Formula, Space group, Case, Method, Remark, Result
HfW2AlN4, P3m1, keeping the NbW2AlN4 lattice, DFT-r2SCAN, -, "mean nearest-neighbor separation 1.942 angstrom; ⟨dNN⟩ (Hf site, 4-fold coordination) 2.048 angstrom"
Pb2SnS2Te, P-3m1, under 6 GPa pressure, CAM-B3LYP, "doubtful: the run may have ended in a false, metastable or unconverged electronic or spin state", calculated Eg^dir 0.351 eV